Computed values

r2SCAN gives Pd2GaAs (space group No. 31) a shear modulus of 47 GPa and a Young's modulus of 126 GPa.
r2SCAN predicts that AuInSe2 (space group No. 84) has a shear modulus of 5 GPa and a Young's modulus of 14 GPa.
r2SCAN+U predicts that ZnNiRuO4 (space group No. 74) has a shear modulus of 60 GPa and a Young's modulus of 162 GPa.
r2SCAN predicts that orthorhombic perovskite scandium aluminate has a shear modulus of 132 GPa and a Young's modulus of 331 GPa. As measured, it has a shear modulus of 140 GPa (perovskite, isotropic aggregate).
r2SCAN+rVV10 predicts that Y2PtGeRu2O12 (space group No. 149) has a shear modulus of 69 GPa and a Young's modulus of 183 GPa.
r2SCAN gives Mn4Rh4C (space group No. 139) a shear modulus of 83 GPa and a Young's modulus of 215 GPa.
r2SCAN gives Hf5Co8Rh2In5 (space group No. 87) a shear modulus of 87 GPa and a Young's modulus of 219 GPa.
r2SCAN+D4 gives As2PoSe2 (space group No. 166) a shear modulus of 19 GPa and a Young's modulus of 48 GPa.
r2SCAN+U predicts that Mn2F5 (space group No. 2) has a shear modulus of 30 GPa and a Young's modulus of 78 GPa.
r2SCAN predicts that Pr4Mn8GeSi3C4 (space group No. 6) has a shear modulus of 77 GPa and a Young's modulus of 182 GPa.
r2SCAN gives TiMoMnRu3Ga2 (space group No. 67) a shear modulus of 93 GPa and a Young's modulus of 242 GPa.
r2SCAN gives Li19Sc4RhGa8 (space group No. 216) a shear modulus of 18 GPa and a Young's modulus of 47 GPa.
r2SCAN gives CoBe2 (space group No. 191) a shear modulus of 135 GPa and a Young's modulus of 318 GPa.
r2SCAN+rVV10 predicts that AsTe3 (space group Ia-3d) has a shear modulus of 12 GPa and a Young's modulus of 34 GPa.
r2SCAN+U gives LaMo2O6 (space group No. 4) a shear modulus of 46 GPa and a Young's modulus of 124 GPa.
PBEsol predicts that VRh2Be (space group No. 225) has a shear modulus of 36 GPa and a Young's modulus of 102 GPa.